Computed values

rev-vdW-DF2//r²SCAN+rVV10 run on GaAs(110) with OH singly bound to each top Ga and H singly bound to each top As, etch step *Ga + *AsH + HF(g) + NH3(g) → *Ga-F + *AsH-H + NH3(g) (HF splitting its H-F bond over Ga and AsH, with NH3 as the proton's relay), surface unit cell of 1.35 nm² (remark: not checked against measurements; a better way to the gas may need less; other bonds change too; the surface is metastable, as it has a lower form) finished: ΔE_des of the gaseous product = 0.70 eV
HSE06 run on α-GaN, B_Ga–Mn_Ga pair, charge -1, spin 5/2, about C1 symmetry, nucleus: Ga with 4 N at 1.90 to 1.97 Å, 3.2 Å from the atom with the most spin (remark: the isotropic part lacks core polarization) finished: ⁶⁹Ga isotropic hyperfine coupling = 8.03 MHz, axial hyperfine coupling constant b of ⁶⁹Ga (with A∥ = a + 2b) = 0.54 MHz
r²SCAN ΔSCF on r²SCAN+rVV10 geometries run on clean c-TaN(100) with a distorted structure, C atom (bonded to H and 2 C; one of 2 alike) of intact adsorbed CoCp2, adsorption density 0.65 nm⁻² (remark: not checked against measurements; the thin slab distorts; the surface is metastable, as it has a lower form; partly dissociated, with a bond stretched by over 18%; the slab is probably too thin, so it may be 0.4 eV off) finished: XPS chemical shift of C 1s vs. C bonded to 4 H in CH4(g) (adsorbate-free surface work function added) = -3.03 eV, initial-state C 1s binding energy shift (vs. C bound to 4 H in gaseous CH4, work function of the adsorbate-free surface added) = 0.94 eV, final-state (FS) term of the C 1s CLS (ref. C bound to 4 H in CH4 gas, adsorbate-free surface WF added) = -3.97 eV
detailed balance with unit sticking on optB88-vdW//rev-vdW-DF2 run on CH3I surface species on ScSi(010) with Sc and Si in the topmost layer (axis lengths c < a < b) (remark: the same calculation in rev-vdW-DF2 missed its lab check on binding energies) finished: base-10 logarithm of the desorption rate constant in s⁻¹ at 200 °C = 5.2, base-10 logarithm of the desorption rate constant in s⁻¹ at 300 °C = 6.8, base-10 logarithm of the desorption rate constant in s⁻¹ at 400 °C = 7.9
r²SCAN+rVV10//rev-vdW-DF2 run on reaction Ru(C2H5)Cp(CO)2* → Ru(C2H5)(CO)2* + (Cp)* on Ru(10-15) precovered with 8.9 NH per nm², 1.69 nm² surface supercell (remark: the same calculation in rev-vdW-DF2 missed its lab check on clean surfaces' barriers; the barrier may be too high, as the path starts above the reactants' lowest state; only an estimate, as no saddle converged) finished: E_TS − E_IS, with the adsorbed reactant as initial state = 2.88 eV, apparent activation energy relative to the gas-phase reactant = 0.82 eV
LDA run on polar orthorhombic (Pca21) HfO2 with Sc on 6.25% of the cation sites and compensating vacancies on 1.56% of the O sites, (111) thin film, in-plane biaxial strain +3%, one Hf30Sc2O63 quasirandom supercell, homogeneous ferroelectric switching along the Pbcm path in which O²⁻ penetrates the cation planes (remark: not checked against measurements) finished: energy barrier for polarization reversal = 180.7 meV per formula unit, energy offset of the reversed-polarization state from the starting state, without dopant migration = -6.2 meV per formula unit, ½ΔP on switching, c-axis component = 72.4 μC/cm²
TASK on r²SCAN geometries run on Ge-doped GaP (F-43m, 7.7×10²⁰ cm⁻³, 3.12% of P sites substituted), neutral dopants in a periodic supercell, undoped r2SCAN lattice parameters, without SOC (remark: not checked against measurements) finished: ratio of doped to pristine band group velocity at the Fermi level, with supercell folding corrected for = 0.99, Bloch character of the unfolded band at the Fermi energy = 73 %, Ge band character at E_F = 12 %, contribution of the replaced host atom to the band at the Fermi surface before doping = 2.3 %
PBEsol ΔSCF on r²SCAN+rVV10 geometries run on clean NiSi(010) surface (indexed in Pnma with b as the shortest axis), N atom (bonded to 2 C and Ta, and to Si of the surface) of intact adsorbed Ta(NMe2)5, adsorption density 0.44 nm⁻² (remark: not checked against measurements; the thin slab distorts; the surface is metastable, as it has a lower form; at best metastable, as a reacted form is lower) finished: core-level N 1s binding-energy shift (relative to N bonded to 2 C and Ta in gaseous Ta(NMe2)5, a mean over 5 such atoms, after adding the adsorbate-free surface's work function) = 1.74 eV
TASK on r²SCAN+rVV10 geometries run on shorted metal-ferroelectric-metal structure of Pca2_1 Hf0.5Zr0.5O2(001) with Ta-terminated TaN(111) as top and bottom electrodes, 8 cation planes thick, ordered alloy, rock-salt TaN strained to fit the film, abrupt single-domain model, polarization counted from cubic fluorite, with 1/2 O removed and 1/2 F added for each outermost cation at its top interface, polarized away from the top interface (remark: not checked against measurements) finished: internal electric field along the film normal (positive along the polarization) = 3.5 MV/cm
GGA-PBEsol run on NiGe [Pnma, orthorhombic], MnP-type cell with c > a > b, [001] shear loading on (010), otherwise stress-free finished: Cauchy shear stress at 1.4% shear strain = 1.19 GPa, Cauchy shear stress at 3.5% shear strain = 2.85 GPa, Cauchy shear stress at 7% shear strain = 4.99 GPa, Cauchy shear stress at 8.8% shear strain = 5.54 GPa, Cauchy shear stress at 10.5% shear strain = 5.72 GPa, Cauchy shear stress at 12.2% shear strain = 5.50 GPa
r²SCAN run on added W atom in a-Al3O3N, most stable site in each amorphous cell, cell-averaged (remark: not checked against measurements; a learned potential made the glass) finished: (4+/3+) defect level above the top of the valence band = 1.27 eV, (3+/+) defect level above the top of the valence band = 2.25 eV, (+/0) defect level above the top of the valence band = 2.73 eV
PBEsol on rescaled r²SCAN geometries run on Al3Pt2 [P-3m1, trigonal], unsupported Ø 0.76 nm nanowire with [2-1-10] axial orientation, made, 12 atoms per unit cell, composition Al7Pt5, T = 300 K, transport along the wire axis (remark: not checked against measurements) finished: conductance in the ballistic limit = 3.30 G₀, ballistic Landauer conductance per cross-sectional area G/A = 0.565 ×10¹⁵ S/m², bulk-normalized ballistic conductance per area = 1.16, conductivity ratio σ/σ_bulk assuming equal, constant relaxation times = 0.623
HSE06 at r²SCAN's lattice run on 4H-SiC [P63mc, hexagonal], substitutional Mg on the Si site paired with substitutional vanadium on the Si site, 4H, q = +1, Cs symmetry finished: mean Mg–C distance (defect Mg to 4 C neighbours) = 2.120 angstrom
rev-vdW-DF2 run on inward transport of fluorine atoms at the (100)-oriented rhodium surface, F_ads → F_sub for the weakest-bound of 6 adatoms per cell (10.4 atoms nm⁻²), minimum-energy sites, subsurface site taken within the first 2.15 Å, coadsorbates staying on the surface (remark: not checked against measurements; rough, as the saddle is mainly a motion of other atoms; the saddle leads to a state with another adatom moved) finished: zero-point energy correction to the barrier = 0 eV, pre-exponential factor at 300 °C = 2.2e+12 s⁻¹
r²SCAN+rVV10 run on adsorbate-free Mo(110), band of the symmetric N-H stretch of NH2 bonded to two Mo (one mode per cell) at the reacting site before the step NH2* → NH* + H* (earlier: NH2 is adsorbed alone), 1.1 nm² supercell (remark: such values missed their lab check in r2SCAN+rVV10) finished: harmonic frequency = 3409 cm⁻¹, Morse-corrected vibrational frequency = 3240 cm⁻¹, harmonic vibrational frequency upon H-to-D isotopic substitution = 2463 cm⁻¹
HISS run on beta-Ga2O3 [C2/m, monoclinic], N_O–H_i pair, O site surrounded by 3 Ga atoms averaging 1.91 Å away, m_tot(q = +3) = 1 μB, m_tot(q = +2) = 0 μB, q = +2 not in its ground-state configuration (remark: the pair isn't bound at some charges; this method missed its lab check) finished: (3+/2+) defect level above the top of the valence band = 2.61 eV, (3+/2+) defect level below the bottom of the conduction band = 2.78 eV
HSE06 on r²SCAN+rVV10 geometries run on antipolar orthorhombic (Pbca) ZrO2, clamped to the polar phase's (101) plane at +3% biaxial strain, in its own lowest orientation (remark: not checked against measurements) finished: energy referenced to the polar Pca21 film = 3.9 meV per formula unit
RPBE ΔSCF on r²SCAN+rVV10 geometries run on TiSi2(001) (Strukturbericht C54, clean surface), surface Ti atom (bonded to H and 8 Si, and to Si of the adsorbate; 0.1 Å below the adsorbate-free surface's top heavy atom) beside intact adsorbed SiH2(NHtBu)2, adsorption density 0.64 nm⁻² (remark: its lab check passed, but had no case like this; the thin slab distorts; the surface is metastable, as it has a lower form; its calibration, in a metal, may not carry over; at best metastable, as a reacted form is lower) finished: Ti 2p3/2 binding energy (referenced to the Fermi level, calibrated to one measured line) = 453.78 eV
HSE06 run on diamond-cubic Ge [Fd-3m, cubic], Bi_Ge–C_Ge pair, ground-state configuration in each charge state finished: ΔE_form at ε_vol = -1.5% (hydrostatic), q = -1, E_F at VBM = -37 meV, ΔE_form at ε_vol = +1.5% (hydrostatic), q = -1, E_F at VBM = 30 meV, change in defect formation energy at -2% biaxial strain in the (001) plane, most favorable orientation, charge state -1, Fermi level at the VBM = -202 meV, change in defect formation energy at +2% biaxial strain in the (001) plane, most favorable orientation, charge state -1, Fermi level at the VBM = -160 meV, formation energy at -1% strain under [110] uniaxial stress relative to the unstrained crystal, charge state -1, energetically most favourable orientation, Fermi level at the valence band maximum = -139 meV, formation energy at +1% strain under [110] uniaxial stress relative to the unstrained crystal, charge state -1, energetically most favourable orientation, Fermi level at the valence band maximum = -89 meV
r²SCAN+rVV10 run on hydrogenated amorphous silicon carbide (SiC:H) with 42% H (modelled as Si40C44H60), reaction Si-C + H2S → Si-SH + H-C of one molecule with one Si-C bond, at one 1.88 Å bond picked as typical, with the attacked Si bonded to 4 C, and the leaving C to 2 H and 2 Si at angles of 107°, 108° and 111° to the bond, before the molecule comes (remark: the glass is a bond-switching model) finished: partial charge of the attacked silicon from Bader analysis = 2.72 e, q_Bader(leaving C) = -1.46 e
GGA-PBEsol run on NH2/NH-terminated β-Si3N4(0001) (6.0 NH2 nm⁻², 6.0 NH nm⁻²), band of the symmetric N-H stretch of NH2 bonded to Hf and Si (one mode per cell) at the reacting site after the step N-Hf(NH2)(NMe2)2* + NH3 → N-Hf(NH2)2(NMe2)* + HNMe2 (earlier: Hf(NMe2)4 binds at N-H and loses NMe2 as HNMe2, then NH3 replaces the grafted group's NMe2 with NH2, releasing HNMe2), 1.5 nm² supercell (remark: another conformer than in r2SCAN+rVV10; the product may have lower forms) finished: average length of the stretching bonds = 1.027 angstrom
HSE06 run on w-AlN, Zn_Al–Zn_Al pair, charge -1, spin 1/2, about Cs symmetry, nucleus: N with 2 Al at 1.86 Å and 2 Zn at 2.03 to 2.10 Å, with the most spin finished: ¹⁴N isotropic hyperfine coupling constant = 15.8 MHz, axial part b of the ¹⁴N hyperfine interaction (A∥ = a_iso + 2b) = 28.2 MHz, ¹⁴N NQCC = 5.33 MHz, quadrupolar asymmetry parameter η_Q = 0.07, net spin within the atom's Voronoi cell = 0.588 electrons, integrated s spin density inside the atomic PAW sphere = 0.013 electrons
HSE06 run on monoclinic HfO2, La_Hf–W_Hf pair, charge +2, spin 1/2, about C1 symmetry, nucleus: O with 1 O at 2.09 Å and 4 Hf at 2.19 to 2.56 Å, with the most spin finished: isotropic ¹⁷O hyperfine constant A_iso = -73.1 MHz, anisotropic part b of the ¹⁷O hyperfine interaction (A∥ = a_iso + 2b) = -82.0 MHz, C_Q(¹⁷O) = -7.63 MHz, quadrupolar asymmetry parameter η_Q = 0.06, net spin within the atom's Voronoi cell = 0.503 electrons, integrated s spin density inside the atomic PAW sphere = 0.012 electrons
r²SCAN run on Al3Ni2 [P-3m1, trigonal], Br at a vacancy trap on the Al sublattice, symmetry-distinct Al site of lowest energy, 5 Br–Ni and 3 Br–Al contacts, vacancy creation included, Br2 gas and elemental Al as reservoirs (remark: not checked against measurements) finished: solution energy without ZPE correction = 3.24 eV, heat of solution with zero-point correction = 3.25 eV
r²SCAN+rVV10 run on polar orthorhombic (Pca21) Hf0.5Zr0.5O2 with Mg on 6.25% of the cation sites and compensating vacancies on 3.12% of the O sites, (001) thin film, in-plane biaxial strain +2%, one Hf15Zr15Mg2O62 quasirandom supercell, homogeneous ferroelectric switching along the Pbcm path in which O²⁻ penetrates the cation planes finished: saddle-point volume per cation site = 33.62 Å3, calculated energy band gap (at the transition state) = 3.59 eV
ωB97M-V/C-PCM//B3LYP-D4 run on the aqueous reaction CH3COOH + SiF3(N(SiH3)2) → SiF3(OC(O)(CH3)) + SiH3(NHSiH3), undissociated molecules at 1 mol/L in pure water, no explicit solvent (remark: checked against only a few measurements) finished: G(products) − G(reactants) at 25 °C = -2.3 kJ/mol
r²SCAN on HSE06 geometries run on 3C-GaP, Te_P–H_i pair, charge +1, spin 1/2, about Cs symmetry, nucleus: P with 4 Ga at 2.36 Å, 2.36 Å from the atom with the most spin (remark: this charge is never the stable one; the isotropic part lacks core polarization) finished: A_iso(³¹P) = 73.6 MHz, ³¹P anisotropic hyperfine coupling constant b (A∥ = a + 2b) = 11.6 MHz
r²SCAN+rVV10 run on amorphous LaAlO3, one Ar atom, at one cell's bottleneck, in a ring of 5 Al and 5 O atoms, centred 1.63 Å from the nearest atom of the undisturbed glass, closest contact Ar to O 2.51 Å, at the transition state (remark: a learned potential made the glass; bonds of the glass change; one of the path's saddles is unconfirmed, so the barrier may be too low) finished: Ar Bader charge = -0.10 e, largest single-atom displacement of the glass network = 1.12 angstrom, strain energy stored in the glass = 1.08 eV
ωB97M-V/SMD//B3LYP-D4 with no outer waters run on aqueous [Pb(C2O4)(OH)(H2O)]⁻, distorted seesaw, singlet, ligand bound by 2 carboxyl O; ligand, in any protonation state: oxalate finished: ε_HOMO = -9.469 eV, E(LUMO) (may correspond to a diffuse state) = 0.868 eV, implicit-solvent free energy of solvation = -366.3 kJ/mol, dipole moment (origin at the center of mass) = 22.49 D
r²SCAN+rVV10 with HSE06 band edges run on stibnite Sb2S3 [Pnma, orthorhombic], Er_Sb, 4c site, 5 S neighbors, mean distance 2.70 Å, chemical potentials giving the lowest formation energy: Δμ(Er) = -5.13 eV, Δμ(Sb) = 0 eV (elemental references) (remark: a lower state may be missing; the guest's 4f shell is frozen; not checked against measurements) finished: ΔE_f(q = +2) with the Fermi energy at the VBM = -0.41 eV, ΔE_f(q = 0) with the Fermi energy at the VBM = 0.34 eV, ΔE_f(q = -2) with the Fermi energy at the VBM = 3.23 eV, defect formation enthalpy with the Fermi energy at midgap = 0.34 eV
r²SCAN+rVV10 run on α-cristobalite SiO2(101) with 4.9 single silanols per nm², reaction O-Y(C5H5)2* + O3 → O-Y(C5H5)(C5H5O3)* (oxidant's insertion; following O-H* + YCp3 → O-Y(C5H5)2* + CpH; the grafted Y is bonded to one O and one OH of the surface), 1.63 nm² cell finished: ZPE(TS) − ZPE(adsorbed state) = 0.00 eV, zero-point vibrational energy (ZPVE) correction to the TS energy, relative to the separated reactants = 0.06 eV, ΔE_ZPE of adsorption, prior to reaction = 0.06 eV, ZPE(product) − ZPE(separated reactants) = 0.12 eV
HSE06 run on regular Si–N bond near the Si3N4/Al0.25Ga0.75N interface on the polar faces, 1.1 Å into the amorphous Si3N4 from interface 2, the N face, (000-1), of Al0.25Ga0.75N against Si3N4, total charge 0, reaction: Si-N + H2O → Si-OH + H-N (remark: one path at one site in one model; the bonds that change differ from those named; an end point may not be fully relaxed; may include a change elsewhere in the stack; more than one step, with one saddle converged; the path dips below its end; not checked against measurements) finished: reverse energy barrier = 2.05 eV